DFT results

Compound; Symmetry; Case; Method; Remark; Result
AlRu₂Mo; Fm3̄m; -; DFT (PBEsol); -; formation energy from the elements -0.29 eV atom⁻¹
PtCoRu₂Si₈; R3̄m; -; SevenNet-0 (machine-learned potential); -; lowest q = 0 optical phonon frequency ν_opt (minus sign if imaginary) -35.61 cm-1
FeI₂; -; isolated sheet, -2.4% biaxial strain in its plane; PW91; -; net magnetization 1.33 μ_B/atom
Zn₇MgO₈; Pm; -0.5% uniaxial strain along [001]; DFT (PBE); -; electron effective mass 0.18 m_e
SnInAg₅Sb; Pmm2; +3% biaxial strain in the (001) plane, other dimensions held; DFT (PBE); -; calculated band-gap energy 0.00 eV
H₂MnFeO₄; Pmc2₁; at 4 GPa; WC; -; "DOS within ~0.4 eV of EF 0.304 states/eV per atom; spin polarization near EF -95.10 %; maximum local spin moment 3.669 Bohr magnetons"
BiPrTe₂Cl₂; P4mm; +1% uniaxial strain along [110]; DFT (r2SCAN); -; maximum local spin moment 1.888 Bohr magnetons
Co2PtNiSi4; Pm; -; MACE-MPA-0 (machine-learned potential); -; lowest q = 0 optical phonon frequency ν_opt (minus sign if imaginary) 100.4 cm-1
NiCo₃Cu₄; P4/mmm; -; DFT (PBE); -; "mass density 8.908 g/cm3; mean distance to the closest neighbouring atom 2.476 Å; length of lattice vector a 2.476 Å; unit-cell parameter c 14.89 Å; average distance from the Cu site to its 8 nearest neighbors 2.511 Å"
BiSbSTe₂; -; isolated sheet; DFT (PBEsol); -; lowest q = 0 optical phonon frequency ν_opt (minus sign if imaginary) 41.17 cm-1
Ta₂Cr₂SrO₉; Aea2; -; PBE+U; -; net magnetization 0.43 μ_B/atom
Pd₂CoTi₃Ge₃; Amm2; +2% uniaxial strain along [001], other dimensions held; DFT (PBE); -; "DOS within ~0.2 eV of EF 0.790 states/eV per atom; E_strained − E_unstrained 4.149 meV atom⁻¹; σ_uniaxial (tensile > 0) 4.291 GPa"
Sn₂SO; -; isolated sheet, -1% biaxial strain in its plane; HSE06@PBE; doubtful; ionization potential (IP) 5.43 eV
C15 Au₂Na; -; -1.5% biaxial strain in the (001) plane; PET-MAD-S 1.6 (machine-learned potential); -; "E_strained − E_unstrained 2.645 meV atom⁻¹; average in-plane stress (σxx + σyy)/2 (tensile > 0) -1.440 GPa"
CuAu-ordered Ga2SbAs; P-4m2; -; revTPSS; without LO-TO splitting; ω_max(Γ) 230 cm-1
Ni₃PtTi₄Si₄; Pm; -; optB86b-vdW; doubtful: it includes the strain energy of another functional's geometry; formation energy from the elements -0.88 eV atom⁻¹